Computed values

r2SCAN predicts that monoclinic Pb2YSbO6 (space group No. 15) has a ⟨q_Bader⟩(Pb) of 1.37 e, a ⟨q_Bader⟩(Y) of 2.25 e, a ⟨q_Bader⟩(Sb) of 3.06 e and a ⟨q_Bader⟩(O) of -1.34 e.

r2SCAN+rVV10 predicts that CrTe5 (space group P2/m) has a ⟨q_Bader⟩(Cr) of 0.97 e and a ⟨q_Bader⟩(Te) of -0.19 e.

r2SCAN gives tetragonal U2MnCo3Si4 (space group No. 115) a ⟨q_Bader⟩(U) of 1.56 e, a ⟨q_Bader⟩(Mn) of 0.24 e, a ⟨q_Bader⟩(Co) of -0.81 e and a ⟨q_Bader⟩(Si) of -0.23 e.

r2SCAN predicts that triclinic Sr4Sn4O11 (space group No. 1) has a ⟨q_Bader⟩(Sr) of 1.61 e, a ⟨q_Bader⟩(Sn) of 2.23 e and a ⟨q_Bader⟩(O) of -1.40 e.

r2SCAN predicts that monoclinic Y8Zn2In (space group No. 12) has a ⟨q_Bader⟩(Y) of 0.82 e, a ⟨q_Bader⟩(Zn) of -2.14 e and a ⟨q_Bader⟩(In) of -2.26 e.

r2SCAN predicts that orthorhombic CaAgScSe3 (space group No. 63) has a ⟨q_Bader⟩(Ag) of 0.10 e, a ⟨q_Bader⟩(Ca) of 1.53 e, a ⟨q_Bader⟩(Sc) of 1.81 e and a ⟨q_Bader⟩(Se) of -1.15 e.

r2SCAN gives cubic MgInF6 (space group No. 225) a ⟨q_Bader⟩(Mg) of 1.80 e, a ⟨q_Bader⟩(In) of 2.26 e and a ⟨q_Bader⟩(F) of -0.68 e.

r2SCAN predicts that monoclinic Ca3AgZn3 (space group No. 12) has a ⟨q_Bader⟩(Ca) of 1.33 e, a ⟨q_Bader⟩(Ag) of -1.00 e and a ⟨q_Bader⟩(Zn) of -1.00 e.

r2SCAN+rVV10 gives cubic ReP2H8Br6 (space group No. 225) a ⟨q_Bader⟩(Re) of 1.50 e, a ⟨q_Bader⟩(P) of 2.62 e, a ⟨q_Bader⟩(H) of -0.46 e and a ⟨q_Bader⟩(Br) of -0.51 e.

r2SCAN+rVV10 gives monoclinic La4PdTe3 (space group No. 13) a ⟨q_Bader⟩(La) of 1.51 e, a ⟨q_Bader⟩(Pd) of -1.86 e and a ⟨q_Bader⟩(Te) of -1.40 e.

r2SCAN+rVV10 predicts that Rb2KLuI6 (space group Fm-3m) has a ⟨q_Bader⟩(Rb) of 0.91 e, a ⟨q_Bader⟩(K) of 0.80 e, a ⟨q_Bader⟩(Lu) of 1.93 e and a ⟨q_Bader⟩(I) of -0.76 e.

r2SCAN+rVV10 gives C12H12ClNO3 (space group P-1) a ⟨q_Bader⟩(C) of 0.33 e, a ⟨q_Bader⟩(H) of 0.10 e, a ⟨q_Bader⟩(O) of -1.20 e, a ⟨q_Bader⟩(N) of -1.32 e and a ⟨q_Bader⟩(Cl) of -0.24 e.